Simulation summary

Ba2Ag3Al4Sn (C222) / r²SCAN / lattice constant a 6.490 angstrom / lattice parameter b 6.528 angstrom / unit-cell edge length c 11.44 angstrom
GeSi3 (P31m, #157), point defect V_Ge⁰ (site 1 of 2), in the silicon-rich limit, using a cell of 72 atoms / r²SCAN (remark: doubtful) / formation energy 3.7 eV
calcium platinum boride (CaPt3B) (Pm, #6), point defect B_i⁰, 30-atom supercell, referenced to the pure elements / PET-MAD-S 1.6 (machine-learned potential) / formation energy 0.8 eV
Ca2Cu2PAs (P-6m2), (11-20) surface, 6.1 Å film / GGA-PBEsol / surface formation energy 1.2 J/m2
magnesium hafnium carbide (MgHf2C) (R3m, #160), (11-20) surface, 9.8 Å thick / GGA-PBEsol / surface formation energy 2.1 J/m2
Ca-Mg-Rh compound CaMg2Rh (Pnma, #62), point defect Mg_Ca⁰, 32-atom supercell, referenced to the pure elements / r2SCAN+SOC (remark: doubtful: it includes the strain energy of another functional's geometry) / formation energy 0.4 eV
CoGaGe (Pnma), As substituting for Ge, 25% As / GGA-PBEsol / electronic density of states near the Fermi level (within about 0.4 eV) 0.578 states/eV per atom
Sc4AsTeSe3 (Cm, #8) / PET-OMAD-S (machine-learned potential) / E_form -1.5 eV atom⁻¹
CuGeNO (Pmc21, #26) / GGA-PBEsol / cell volume per atom 13 A^3/atom
Mg-Zn-Al compound Mg5Zn4Al4 (I4/m, #87), (101) surface, 11.3 Å thick / r²SCAN / average nearest-neighbor distance 2.647 angstrom / separation of the film's two opposite outermost atomic planes 9.739 angstrom / shortest interatomic contact 2.539 angstrom
molybdenum iron boride (Mo2FeB2) (P4/mbm, #127), point defect C_B, 1 in every 12 substituted / HSE / electronic density of states near the Fermi level (within about 0.4 eV) 0.383 states/eV per atom / spin polarization near EF 21.01 % / net magnetic moment of the simulation cell (spin only) 17.99 Bohr magnetons / maximum site-projected spin moment 2.872 Bohr magnetons
TaWMo2S8 (Pm) / GFN1-xTB (tight binding) (remark: doubtful: it relaxed to a cell whose proportions differ from the given one's by over 8%) / electronic density of states near the Fermi level (within about 0.4 eV) 0.366 states/eV per atom
Pb4S3Se (P21/m), (010) surface, 8.4 Å film / LDA / conduction band minimum below the vacuum level 3.7 eV
ZrNbNO3(100) slab (P21, #4), 5.0 Å thick / GGA-PBEsol / conduction band minimum below the vacuum level 4.7 eV
TlAsTe2 (R3m), (11-20) surface, 6.2 Å film / BEEF-vdW / ionization potential 4.9 eV
lanthanum titanium trioxide (LaTiO3) (R-3c, #167), point defect N_O, 1 in every 18 substituted / HSE / electronic density of states near the Fermi level (within about 0.4 eV) 0.323 states/eV per atom
Mg-Pd-In compound Mg12PdIn3 (P4/mmm, #123), point defect B_i⁰, calculated in a cell of 32 atoms / r²SCAN / greatest distance moved by any host atom 0.979 angstrom
Ti2RuRh (Fm-3m) / GGA-PBEsol / electronic density of states near the Fermi level (within about 0.4 eV) 0.940 states/eV per atom
Ni-Au-Ag-In compound NiAuAgIn2 (P3m1, #156), (11-20) surface, 6.6 Å thick / HSE / E_vac − EF 4.4 eV
Ta4Al2CN (P-3m1, #164), point defect O_i⁰, 32-atom supercell, referenced to the pure elements / MACE-MPA-0 (machine-learned potential) / formation energy -2.2 eV
Hf2TaSSe5 (Cm, #8), free-standing 2D crystal, 1L nanosheet / HSE06+D3(BJ) / calculated band gap Eg 0.0 eV
Ru4TaNb3C6 (P1) / r²SCAN / crystallographic density Dx 9.345 g/cm³ / average nearest-neighbor distance 2.089 angstrom / lattice constant a 5.395 angstrom / lattice parameter b 6.127 angstrom / unit-cell edge length c 6.130 angstrom / Ta–neighbour distance averaged over the 5 closest atoms 2.220 angstrom
chalcopyrite copper aluminium disulphide, point defect Pt_Al, 1 in every 8 substituted / LDA (remark: doubtful: it includes the strain energy of another functional's geometry) / energy of substitution 3.6 eV
Cd2Zn3Se2Te3(010) slab (Cm, #8), 4.3 Å thick / GGA-PBEsol / conduction band minimum below the vacuum level 3.3 eV
lanthanum nickel germanide (La3Ni3Ge2) (Cmcm, #63), (010) surface, 10.3 Å thick / r2SCAN+rVV10 / electronic density of states near the Fermi level (within about 0.2 eV) 0.680 states/eV per atom
Sr2SnGe2 (P4/mbm), neutral Ge vacancy, 30-atom cell, from the pure elements / optB88-vdW (remark: doubtful: it includes the strain energy of another functional's geometry) / formation energy 0.8 eV
InAlPAs (I212121, #24), point defect Sn_Al, 1 in every 8 substituted / HSE (remark: doubtful: it includes the strain energy of another functional's geometry) / energy of substitution 2.4 eV
Au-Cu-Sn compound AuCuSn2 (P-3m1, #164), (10-10) surface, 3.7 Å thick / GGA-PBEsol / electronic density of states near the Fermi level (within about 0.2 eV) 0.657 states/eV per atom
IrAsSe (P213) / vdW-DF2 / E_form -0.3 eV atom⁻¹
strontium tin telluride (SrSn2Te3) (C2/m, #12) / r²SCAN / lattice constant a 7.945 angstrom / lattice parameter b 13.87 angstrom / unit-cell edge length c 4.596 angstrom
InGaSSe (C2/m, #12), point defect As_S, 1 in every 6 substituted / LDA (remark: doubtful: it includes the strain energy of another functional's geometry) / energy of substitution 1.9 eV
hafnium zirconium niobium sulfide (Hf2Zr2NbS10) (P3m1, #156), point defect I_S (site 4 of 10), 1 in every 30 substituted / PET-OMat-S (machine-learned potential) (remark: doubtful: it includes the strain energy of another functional's geometry) / energy of substitution 0.5 eV